1. Ti at the Rh/TaN coincidence phase boundary, (111) plane of Rh against the Ta-terminated (0001) plane of WC-type TaN, most stable solute position, Γ = 1/1.00 atoms/nm², 16:13 interface supercell, twisted by 13.9°, TaN lattice strained 1.5% and 1.5%: r2SCAN meta-GGA (remark: an idealized interface, with no sites tried inside the TaN) r_min(Ti–Rh) measured from the solute 2.65 angstrom, Bader partial charge of the Ti impurity atom 1.54 e, Hirshfeld magnetic moment of the Ti solute 0.00 μB, V_Voronoi of the Ti solute 13.7 Å3
2. Ti at the coincidence interface of Rh(111) with Si-terminated 3C-SiC(111), most stable site, one solute atom per 0.75 nm², matched at 4:3 surface cells, rotated by 30°, SiC strained by 0.7% and 0.7%: r2SCAN meta-GGA (remark: an idealized interface, with no sites tried inside the SiC) r_min(Ti–Rh) measured from the solute 2.62 angstrom, Bader partial charge of the Ti impurity atom 1.55 e, Hirshfeld magnetic moment of the Ti solute 0.00 μB, V_Voronoi of the Ti solute 13.6 Å3
3. Ti substituting for Rh at the Σ3 (112)[1-10] symmetric tilt grain boundary in CsCl-type RhAl, most stable site, one solute atom per 0.87 nm²: r2SCAN meta-GGA r_min(Ti–Rh) measured from the solute 2.47 angstrom, r_min(Ti–Al) measured from the solute 2.65 angstrom, Bader partial charge of the Ti impurity atom 1.10 e, Hirshfeld magnetic moment of the Ti solute 0.81 μB, V_Voronoi of the Ti solute 14.6 Å3